DFT results

According to DFT (LDA), Ru7Rh3 (P-6m2) has a formation energy per atom of 0.00 eV per atom.
At the DFT (PBEsol) level, delafossite CuYO2 (R-3m) (+4.5% shear strain between [0001] and [1-100]) shows an electron band mass of 0.66 m_e.
According to DFT (LDA), L12 AgPt3 has a formation energy per atom of 0.02 eV per atom.
At the SevenNet-l3i5 (machine-learned potential) level, Cr2PI (Pmn21) (remark: doubtful) shows a cell volume per atom of 18.9 Å^3/atom.
At the PBE+D3(BJ) level, LuAgNF (R3m) shows a lattice parameter along the a axis of 3.441 Å, a unit-cell parameter c of 17.50 Å, a density of 8.771 g/cm^3 and an average nearest-neighbor distance of 2.290 Å.
According to DFT (PBEsol), Zr4Co7Ge6 (Im-3m) (-1.6% biaxial strain in the (001) plane) has a cell volume per atom of 13.6 Å^3/atom.
According to MEAM (force field), MnFe2CoNi8 (Pmm2) (+0.8% biaxial strain in the (010) plane) has an E_strain of 1.146 meV atom⁻¹ and an average in-plane normal stress (+ tensile, − compressive) of 2.018 GPa.
According to DFT (PBE), Fe2PtPd (P4/mmm) (spins alternating (110) planes) has a density of electronic states g(E) within roughly 0.4 eV on either side of the Fermi level of 1.442 states/eV per atom, a largest local magnetic moment (spin contribution) of 2.830 μB and an energy difference E − E(FM start) of 270.5 meV per Fe atom.